DFT results

* B2 NiMn (#221), +3% [001] uniaxial strain: rMS-RPBEl magnetic moment per atom 2.33 Bohr magnetons per atom
* LaThN2I (P21/m), at 2 GPa: r2SCAN (remark: without LO-TO splitting) maximum zone-center phonon frequency (no LO-TO splitting) 608 1/cm
* cubic In₄SbAs₃ (#221): PBEsol bulk modulus K 67 GPa
* cubic TiWNiAl (#216): optB88-vdW mean atomic volume 14.4 Å³ per atom
* Ir5Al4Ge (P4/mmm): r2SCAN (remark: doubtful) DOS near EF (about ±0.2 eV) 0.299 states/eV per atom
* tetragonal RhCu₂Ga (#123), +3% [110] uniaxial strain: r2SCAN (remark: without LO-TO splitting) maximum zone-center phonon frequency (no LO-TO splitting) 244 1/cm
* Li2Ga2SeTe3 (C2): r2SCAN (remark: doubtful) electron effective mass m* 0.50 m_e
* monoclinic Pt₂Cu₃ (#12): PBEsol mean atomic volume 13.0 Å³ per atom
* orthorhombic Ca₂Mn₄PbGe₃ (#38): PET-OMat-S (machine-learned potential) bulk modulus K 49 GPa
* monoclinic LuWO₄ (#13), biaxially strained by +2.4% in the (010) plane: r2SCAN+D3(BJ) mean atomic volume 11.9 Å³ per atom
* tetragonal Sc₂HfNbGe₂ (#115): LAK DOS near EF (about ±0.2 eV) 0.632 states/eV per atom
* InGa2AsSb2 (P3m1), -3% biaxial strain in the (10-10) plane: r2SCAN mean atomic volume 27.8 Å³ per atom
* GaAl3P3As (P3m1): PBEsol (remark: without LO-TO splitting) maximum zone-center phonon frequency (no LO-TO splitting) 450 1/cm
* orthorhombic Sc₂HfC₂ (#71): OFR2 mean atomic volume 15.1 Å³ per atom
* rhombohedral CaB₂HfO₆ (#167), biaxially strained by -1.2% in the (0001) plane: r2SCAN static dielectric constant κ 10.2
* V3Mo2Rh (P4/mmm), on the lattice of Ta3Mo2Rh: rev-vdW-DF2 DOS near EF (about ±0.2 eV) 0.979 states/eV per atom